DFT results

Task: estimate the HISS result for a (001) film of Ba2CuP2O8 (about 13 Å thick) (remark: not the ground state).
Answer: ionization energy 7.41 eV

Q: What does N12-SX give for the orthorhombic Mg2O3Zn(010) surface (Cmmm) (6.4 Å thick film)?
A: The ionization energy is 4.95 eV.

Task: estimate the HSE06+D3(BJ) result for a two-dimensional structure of monoclinic HfSeTe (Pm) (layer count 1).
Answer: ionization energy 5.08 eV

Task: estimate the vdW-DF-cx result for the orthorhombic Cu3InO2(110) surface (Cmce) (4.6 Å thick film).
Answer: ionization energy 4.55 eV

Q: What does N12 give for the tetragonal HfMoO4(110) surface (I41/amd) (7.0 Å thick film)?
A: The ionization energy is 3.50 eV.

Q: What does LDA give for the rhombohedral Bi2CdK4(11-20) surface (R-3m) (15.2 Å thick film)?
A: The ionization energy is 3.26 eV.

Task: estimate the HSE06 result for the (11-20) surface of InGa2N2As (P3m1) (5.3 Å film).
Answer: ionization energy 5.39 eV

Q: What does MVS give for the cubic Cs2I6Th(111) surface (Fm-3m) (13.7 Å thick film)?
A: The ionization energy is 6.50 eV.

Q: What does r2SCAN give for the (10-11) surface of CeTi2O6 (P-31m) (13.0 Å film)?
A: The ionization energy is 7.32 eV.

Q: What does rSCAN give for a two-dimensional structure of rhombohedral BiSbSeTe2 (R3m) (layer count 1) (remark: doubtful)?
A: The ionization energy is 5.83 eV.

Q: What does HSE06 give for the chalcopyrite CuGaSe2(110) surface (I-42d) (5.9 Å thick film)?
A: The ionization energy is 6.05 eV.

Q: What does HSE06 give for the (11-20) surface of In4AlP4Sb (Cm) (8.4 Å film)?
A: The ionization energy is 5.40 eV.

Q: What does MS1 give for the monoclinic AgBr4ClPb2(100) surface (C2/m) (11.9 Å thick film)?
A: The ionization energy is 6.45 eV.

Task: estimate the HSE06 result for P substituting for Sb in a sheet of SbBO3 (1 in 6) (remark: doubtful).
Answer: ionization energy 6.78 eV

Task: estimate the HSE06 result for the (100) surface of CsCu5Se3 (Pmma) (14.9 Å film).
Answer: ionization energy 4.72 eV

Task: estimate the PBEsol result for the (010) surface of SrCaZnAs2 (Cmc21) (8.2 Å film).
Answer: ionization energy 2.57 eV

Task: estimate the rev-vdW-DF2 result for the tetragonal Li2O(001) surface (P42/mnm) (9.2 Å thick film).
Answer: ionization energy 5.11 eV

Q: What does PBEsol give for the trigonal HgSSn(11-20) surface (P3m1) (5.9 Å thick film)?
A: The ionization energy is 4.54 eV.

Task: estimate the HISS result for the monoclinic Ag2GeIn2O6(110) surface (C2/m) (9.4 Å thick film).
Answer: ionization energy 6.02 eV

Task: estimate the r2SCAN result for the trigonal HgMgTe4Zn2(11-20) surface (P3m1) (4.4 Å thick film).
Answer: ionization energy 5.81 eV

Task: estimate the PBEsol result for the hexagonal GeNaP(11-20) surface (P63mc) (10.9 Å thick film).
Answer: ionization energy 3.68 eV

Task: estimate the HSE06 result for the cubic Cs2F6Ti(110) surface (Fm-3m) (6.4 Å thick film).
Answer: ionization energy 9.61 eV

Q: What does PBEsol give for the tetragonal Cl4Cs2I2Pd(100) surface (I4/mmm) (16.1 Å thick film)?
A: The ionization energy is 6.29 eV.

Task: estimate the vdW-DF result for a sheet of ZrSSe (P2/m) (4 layers).
Answer: ionization energy 5.93 eV